When an isolated neutral Sb–Te atom pair (lowest electronic state found, relative to the separated-atom limit) is calculated with scalar-relativistic CCSD(T) (remark: not checked against measurements), the pair potential V(r) at r = 1.5 Å is 39.33 eV, the pair potential V(r) at r = 1.6 Å is 26.02 eV, the pair potential V(r) at r = 1.8 Å is 10.15 eV, the pair potential V(r) at r = 2 Å is 2.457 eV, the pair potential V(r) at r = 2.2 Å is -0.999 eV and the pair potential V(r) at r = 2.4 Å is -2.273 eV. We ran r2SCAN+rVV10 on the anatase polymorph of TiO2 with 1 In and 1 Ta incorporated substitutionally at Ti sites for every 8 formula units (most favorable arrangement found, no external stress) (remark: this method missed its lab check; these methods wrongly put other TiO2 phases below rutile) and found that its E − E_rutile is 24.4 meV per formula unit. When an O atom (bonded to 3 Ga; 2.96 Å from the defect) at an O vacancy holding two H (charge 0; as two H on metals; the missing O was bonded to 1 In and 2 Ga; nearest metals Ga at 1.9 Å, Ga at 2.0 Å, In at 2.2 Å, In at 3.2 Å and Ga at 3.2 Å) in amorphous In-Ga oxide (In:Ga = 1:1) is calculated with HSE06 on r2SCAN geometries (remark: such values missed their lab check; a learned potential made the glass), the ¹⁷O quadrupole coupling C_Q (eQV_zz/h) is 5.67 MHz. We ran ωB97M-V/SMD//B3LYP-D4 on the second transition state in the aqueous oxidation of the Ge-Ge bond of GeH(GeH3)F-GeH3 (a cluster model of germanium) by H2O2 (3 further explicit waters, etchant at 1 mol/L, multistep oxidation; at this point: 2 Ge-O bonds form, Ge-Ge breaks and O-O breaks) and found that its Ge–Ge(leaving group) Wiberg bond index is 0.73, its IAO atomic charge at the Ge centre is 0.72 e, its intrinsic atomic orbital (IAO) charge of the departing germanium is 0.28 e and its Wiberg bond index of the forming Ge–O bond is 0.05.